First-principles data

r2SCAN+rVV10 run on fluorinated α-Al₂O₃(0001) with 10.2 F/nm², ligand transfer F* + GaCl3 → Cl* + GaFCl2, which hands Cl to a top Al atom (originally bonded to 2 O and 2 F), 1.37 nm² surface cell (remark: the starting site has a lower form) finished: r(Cl-Al) at the TS, bond formed = 2.16 Å, r(Ga-F) at the TS, bond formed = 1.88 Å, Ga-Cl separation at the saddle point (bond broken in the reaction) = 2.79 Å, F-Al separation at the saddle point (bond broken in the reaction) = 1.86 Å, lower bound on the imaginary-mode wavenumber of the transition state = 76 cm⁻¹